With MS-B86bl, we obtain for Rh(Fe)^0 in SrFeRhAs2 (I-4m2) (25-atom cell, from the pure elements) (remark: doubtful: it includes the strain energy of another functional's geometry) an E_form of -1.10 eV. With r2SCAN+D3(BJ)-ATM, we obtain for a neutral Si vacancy in Sc2Zn3Si (Fmmm) (36-atom cell, from the pure elements) an E_form of 2.41 eV. Calculations on He(i)^0 in RuTlTeO6 (P312) (27-atom cell, from the pure elements) with r2SCAN (remark: doubtful: it includes the strain energy of another functional's geometry) yield an E_form of 0.76 eV. Calculations on V(O)^0 (next to 1 Hf and 2 Ti) in Hf2TiGeO8 (P2/m) (24-atom cell, from the pure elements) with MS0 (remark: doubtful: it includes the strain energy of another functional's geometry) yield an E_form of 6.18 eV. Calculations on V(Co)^0 (site 4 of 4) in Mn4Co8GaSi3 (R-3m) (48-atom cell, from the pure elements) with MACE-MPA-0 (machine-learned potential) yield an E_form of 0.99 eV. With HSE06, we obtain for Ti(Cu)^0 in TiRhPdCu (Pmmm) (32-atom cell, from the pure elements) (remark: doubtful: it includes the strain energy of another functional's geometry) an E_form of 0.18 eV. With r2SCAN+SOC, we obtain for V(S)^0 (site 6 of 10) in TaMo4S10 (Cm) (30-atom cell, from the pure elements) (remark: doubtful: it includes the strain energy of another functional's geometry) an E_form of 2.98 eV. Calculations on La(i)^0 in La2Au4InGa3 (P-4m2) (30-atom cell, from the pure elements) with r2SCAN+SOC (remark: doubtful: it includes the strain energy of another functional's geometry) yield an E_form of 2.08 eV. With r2SCAN, we obtain for Ir(Al)^0 in LiNbIrAl (F-43m) (32-atom cell, from the pure elements) an E_form of 3.54 eV. Calculations on V(Cu)^0 (10-fold site) in LaNiCu2 (R3m) (32-atom cell, from the pure elements) with r2SCAN yield an E_form of 0.76 eV. With r2SCAN, we obtain for a neutral Br vacancy (next to 1 Cd and 2 Sn) in Cd2SnBr6 (C2/m) (36-atom cell, from the pure elements) (remark: doubtful: it includes the strain energy of another functional's geometry) an E_form of 2.67 eV. With PET-OMAD-S (machine-learned potential), we obtain for a neutral P interstitial in Ca2GeP2 (Cmc21) (30-atom cell, from the pure elements) an E_form of 1.16 eV. Calculations on V(Mo)^0 (next to 3 S and 3 Se) in TaMoS3Se (P3m1) (36-atom cell, from the pure elements) with rVV10 yield an E_form of 4.97 eV. With PBEsol, we obtain for neutral vanadium on the Fe site in VFe4Au (F-43m) (24-atom cell, from the pure elements) (remark: doubtful) an E_form of -0.02 eV. Calculations on V(Ag)^0 (site 4 of 4) in AgAl (I4mm) (24-atom cell, Al-rich) with PET-MAD-S 1.6 (machine-learned potential) yield an E_form of 0.63 eV. With PBEsol, we obtain for a neutral Tl vacancy in CaTl3 (Pm-3m) (32-atom cell, Ca-rich) (remark: doubtful) an E_form of 0.44 eV. Calculations on V(N)^0 (site 4 of 4) in Hf4NbCN4 (Cm) (30-atom cell, from the pure elements) with MS-PBEl (remark: doubtful: it includes the strain energy of another functional's geometry) yield an E_form of 3.05 eV. Calculations on V(Ca)^0 in Ca2PdNi3As4 (P-4m2) (30-atom cell, from the pure elements) with BEEF-vdW (remark: doubtful: it includes the strain energy of another functional's geometry) yield an E_form of 3.19 eV. Calculations on V(Pd)^0 (12-fold site) in Pd5SnGe (P4/mmm) (28-atom cell, from the pure elements) with PBEsol yield an E_form of 1.29 eV. Calculations on Se(S)^0 in KBiSSe (R3m) (28-atom cell, from the pure elements) with r2SCAN yield an E_form of 0.08 eV. With mBEEF, we obtain for V(Ga)^0 (site 1 of 2) in In3Ga2Al3N8 (Cmm2) (32-atom cell, from the pure elements) (remark: doubtful: it includes the strain energy of another functional's geometry) an E_form of 5.71 eV. Calculations on V(Fe)^0 (site 3 of 3) in Hf2Fe7 (C2/m) (36-atom cell, Hf-rich) with r2SCAN (remark: doubtful) yield an E_form of 2.12 eV. With PBEsol, we obtain for Zr(Sn)^0 in Zr5Sn3S (P63/mcm) (36-atom cell, from the pure elements) an E_form of 2.51 eV. Calculations on V(Co)^0 in Co2Pt (I4/mmm) (27-atom cell, Pt-rich) with SevenNet-0 (machine-learned potential) yield an E_form of 0.69 eV.